DFT results

[the RPA on formation and cohesion (on r2SCAN's orbitals)] cubic RuVAs [F-43m, cubic] (remark: from grey As): RPA-calculated E_form = -0.39 eV atom⁻¹
[r2SCAN] Nb8C [C2/m]: ΔEf = -0.12 eV atom⁻¹
[r2SCAN, quasi-harmonic to first order] rhombohedral Ti3NaN4 [R-3m, rhombohedral]: αV/3 at room temperature (r2SCAN) = 11.9 ppm/°C, r2SCAN average linear TEC in the range 300–1000 K = 13.7 ppm/°C, r2SCAN Grüneisen parameter γ at room temperature = 2.05, constant-volume thermal pressure coefficient at room temperature from the r2SCAN functional = 6.28 MPa/K, r2SCAN a-axis CTE at room temperature = 12.1 ppm/°C, coefficient of thermal expansion αb in the b direction at room temperature calculated with r2SCAN = 12.1 ppm/°C
[r2SCAN+rVV10] BeSi2Sb2 [F222]: density = 4.39 g/cm3, energy above the lowest-energy combination of other phases = 45 meV/atom, atomization energy per atom = 3.78 eV atom⁻¹